DFT results

Q: What does rev-vdW-DF2 give for a Vac_Sc^{×} center in ScAuGe (P6_3mc) (supercell size: 36 atoms)?
A: The N(E) within ~0.4 eV of E_F is 0.256 states/eV per atom.

Q: What does PBEsol give for the (110) surface of RuCo3Al4 (P4/mmm) (10.1 Å film)?
A: The specific surface energy is 2.44 J/m2.

Task: estimate the PBEsol result for a (001) film of CoAl2 (about 8 Å thick, with Ti for the outermost Al).
Answer: mean nearest-neighbour distance 2.506 Å, vertical distance between the top and bottom atoms 7.131 Å and d_NN between a substituted site and the rest of the film 2.589 Å

Q: What does PBEsol give for W2CoIr3 (R-3m) (remark: not the ground state)?
A: The N(E) within ~0.4 eV of E_F is 1.205 states/eV per atom, the spin polarisation of the electronic states near the Fermi level is -16.22 % and the max. atomic spin moment m_s is 0.882 Bohr magnetons.

Q: What does PET-OMAD-S (machine-learned potential) give for the (11-20) surface of Ca2N (R-3m) (7.1 Å film)?
A: The specific surface energy is 0.65 J/m2.

Task: estimate the optB88-vdW result for Ti2TaNbO8 (Immm).
Answer: net magnetization 0.07 Bohr magnetons per atom

Task: estimate the PBE+D3(BJ) result for rhombohedral Bi2Se3 (R-3m).
Answer: C44 29.11 GPa and Voigt-Reuss-Hill Poisson ratio ν_VRH 0.247

Q: What does PBE give for a Ti_W^{×} center (site 2 of 4) in TiW7 (P2/m) (supercell size: 32 atoms)?
A: The average outward relaxation of the first-neighbor shell around the defect is 0.014 Å and the largest displacement magnitude among host-lattice atoms is 0.023 Å.

Q: What does PBE give for a Vac_Sn^{×} center (site 1 of 3) in Sn3SiGe4 (P3m1) (supercell size: 32 atoms)?
A: The N(E) within ~0.4 eV of E_F is 0.272 states/eV per atom.

Q: What does PBE give for a Cu_Fe center in FeCo3B2 (Fmm2) (substitution level 1/6)?
A: The substitution energy is 0.69 eV.

Q: What does LDA give for a two-dimensional crystal of HfTe5 (Cmcm) (2L) (remark: doubtful)?
A: The cleavage energy is 0.20 J/m2.

In the lab, CdS (F-43m) shows a band gap of 2.42 eV (sphalerite, 298 K).
Q: What does PBEsol give for zinc-blende CdS (F-43m)?
A: The calculated band gap is 1.02 eV.

Q: What does r2SCAN give for a neutral Hf interstitial in ZrTa2HfN2 (P4mm) (24-atom cell)?
A: The N(E) within ~0.4 eV of E_F is 0.568 states/eV per atom.

Q: What does PBE give for TiSiO4 (100) (Cmmm) (film thickness 12.6 Å)?
A: The conduction band minimum below the vacuum level is 6.16 eV.

Task: estimate the LDA result for PdSe2 (Pa-3).
Answer: N(E) within ~0.4 eV of E_F 0.566 states/eV per atom

Q: What does PBEsol give for an Al_Mo^{×} center in Ti2MoAl (Fm-3m) (32-atom supercell, referenced to the pure elements)?
A: The formation enthalpy is -0.81 eV.

Q: What does PBE give for the (0001) surface of Mn3Sn (P63/mmc) (6.4 Å film)?
A: The net magnetization is 1.55 Bohr magnetons per atom.

Q: What does SCAN give for the (100) surface of BaH2 (Pnma) (13.3 Å film) (remark: doubtful: it includes the strain energy of another functional's geometry)?
A: The specific surface energy is 0.44 J/m2.

Task: estimate the LDA result for a Vac_Ti^{×} center (site 2 of 2) in Ti4Si3Ge (P2/m) (32-atom supercell, referenced to the pure elements) (remark: doubtful: it includes the strain energy of another functional's geometry).
Answer: formation enthalpy 2.07 eV

Task: estimate the PBEsol result for Na3Hg (I4/mmm).
Answer: N(E) within ~0.4 eV of E_F 0.428 states/eV per atom

Q: What does PBEsol give for Ge7Si (C2/m)?
A: The length of lattice vector a is 11.28 Å, the length of lattice vector b is 7.995 Å and the lattice parameter c is 8.004 Å.

Task: estimate the rev-vdW-DF2 result for a (11-20)-oriented slab of BaSi2 (~10 Å thick).
Answer: electron work function 3.27 eV

Q: What does PBEsol give for a Hf_Ti center in TiWSi4 (F222) (substitution level 1/6)?
A: The length of lattice vector a is 4.668 Å, the length of lattice vector b is 8.225 Å, the lattice parameter c is 8.552 Å, the average distance from the impurity site to the 14 nearest atoms is 2.833 Å and the change in average atomic volume is 1.183 %.

Q: What does WC give for the (010) surface of NaLiAl2O4 (C2/m) (7.1 Å film) (remark: doubtful: it includes the strain energy of another functional's geometry)?
A: The specific surface energy is 1.82 J/m2.

In the lab, bulk RuP4 (h, triclinic, P-1) shows a band gap of 0.64 eV (powder, 400 to 550 K, thermal gap, twice the resistivity activation energy, resistivity vs temperature).
Task: estimate the LDA result for beta-RuP4 (001) (P-1) (film thickness 11.7 Å).
Answer: calculated band gap 0.19 eV

Task: estimate the PET-OMat-S (machine-learned potential) result for Fe3CoPdNi (010) (Amm2) (film thickness 5.3 Å).
Answer: specific surface energy 2.14 J/m2

Task: estimate the PBEsol result for TiNbGeSi3 (100) (C2) (film thickness 4.2 Å).
Answer: specific surface energy 1.77 J/m2

Task: estimate the PBE result for LiH2N (C2).
Answer: length of lattice vector a 7.081 Å, length of lattice vector b 10.36 Å and lattice parameter c 5.007 Å

Q: What does PBE give for Hf2Au (110) (I4/mmm) (film thickness 6.8 Å) (remark: doubtful: it includes the strain energy of another functional's geometry)?
A: The specific surface energy is 1.92 J/m2.

Q: What does PBE+D3 give for Al2NP (11-20) (P3m1) (film thickness 7.0 Å)?
A: The calculated direct band gap is 1.533 eV.

Task: estimate the PET-OMAD-S (machine-learned potential) result for a two-dimensional crystal of ZrTiTe2Se2.
Answer: ΔE_mix vs. isostructural 2D ZrTiSe4 and 2D ZrTiTe4 3.723 meV/atom

Task: estimate the PBE+D3 result for a Vac_Cd^{×} center in sphalerite-type CdSe (32-atom cell, Se-rich growth conditions) (remark: doubtful: it includes the strain energy of another functional's geometry).
Answer: formation enthalpy 2.43 eV